Computed values

Task: estimate the r2SCAN+D3(BJ) result for 3R-WS2 [R3m].
Answer: electron effective mass m* 0.56 m₀

Task: estimate the GLLB-SC result for NbTl₆AsSe₈ [P-43m, No. 215] (-3% biaxial strain in the (001) plane).
Answer: electron effective mass m* 0.40 m₀

Q: What does PBE+U give for Pb2HfTiS6 [Pmm2] (remark: doubtful)?
A: The electron effective mass m* is 0.56 m₀.

Q: What does DFT (r2SCAN) give for sarcopside-type Ni3P2O8 [P21/c] (at 9 GPa)?
A: The electron effective mass m* is 2.49 m₀.

Task: estimate the DFT (PBEsol) result for Ca₄Cl₅F₃ [P-43m, No. 215].
Answer: electron effective mass m* 0.87 m₀

Task: estimate the DFT (PBE) result for GaB₃P₄ [P-43m, No. 215].
Answer: electron effective mass m* 0.25 m₀

Q: What does AM05 give for KLaTi2O6 [P4/mmm] (-1.6% biaxial strain in the (001) plane) (remark: doubtful)?
A: The electron effective mass m* is 0.58 m₀.

Q: What does r2SCAN+D3(BJ) give for CuAgCl₂ [P-4m2, No. 115]?
A: The electron effective mass m* is 0.31 m₀.

Task: estimate the DFT (PBE) result for ordered Mo₀.₅W₀.₅O₃ [Amm2, No. 38] (-1.6% biaxial strain in the (001) plane) (remark: doubtful: the result may have an error that comes from the set-up or the analysis).
Answer: electron effective mass m* 0.52 m₀

Task: estimate the DFT (PBEsol) result for a freestanding sheet of Sb₂SeTe₂ (+1.5% biaxial strain in its plane).
Answer: electron effective mass m* 0.10 m₀

Task: estimate the DFT (PBE) result for ordered Si₂.₅Ge₀.₅N₄ [Pm, No. 6] (-1.5% biaxial strain in the (001) plane).
Answer: electron effective mass m* 0.47 m₀

Task: estimate the mBJ result for TaGaSr₂O₆ [I4/m, No. 87] (+0.5% biaxial strain in the (001) plane).
Answer: electron effective mass m* 1.68 m₀

Q: What does DFT (r2SCAN) give for ordered Hg₀.₅Zn₀.₅S [P6₃mc, No. 186] (+1.5% uniaxial strain along [1-100])?
A: The electron effective mass m* is 0.10 m₀.

Q: What does DFT (PBEsol) give for ordered Si₀.₇₅Ge₀.₂₅O₂ [Pmmm, No. 47] (+0.5% uniaxial strain along [100])?
A: The electron effective mass m* is 0.42 m₀.

Task: estimate the DFT (PBEsol) result for ZnK₄AsP [R3m, No. 160].
Answer: electron effective mass m* 0.25 m₀

Task: estimate the WC result for Sr2LaTaO6 [Pmm2].
Answer: electron effective mass m* 0.50 m₀

Q: What does PBE+D3(BJ) give for ordered Ga₀.₆₂₅Al₀.₃₇₅Se [P3m1, No. 156] (+2% biaxial strain in the (0001) plane)?
A: The electron effective mass m* is 0.13 m₀.

When unstrained GaP (F-43m) is measured, the electron mass is 0.34 m_e (300 K, optical).
Task: estimate the DFT (r2SCAN) result for cubic GaP (+2% uniaxial strain along [110]).
Answer: electron effective mass m* 0.33 m₀

Q: What does DFT-LDA give for VTaO₅ [P2/m, No. 10] (at 5 GPa) (remark: doubtful)?
A: The electron effective mass m* is 0.81 m₀.

Task: estimate the MS2 result for cubic TiCaO₃ [Pm-3m, No. 221].
Answer: electron effective mass m* 0.58 m₀

Task: estimate the DFT (PBEsol) result for CuAgBr2 [R3m].
Answer: electron effective mass m* 0.12 m₀

Task: estimate the DFT (PBE) result for InAlYN₃ [P3m1, No. 156].
Answer: electron effective mass m* 0.43 m₀

Task: estimate the DFT (PBEsol) result for MoSnNa₂O₆ [R-3, No. 148].
Answer: electron effective mass m* 0.78 m₀

Q: What does PBE+U give for Zn2SnGeO6 [R3]?
A: The electron effective mass m* is 0.20 m₀.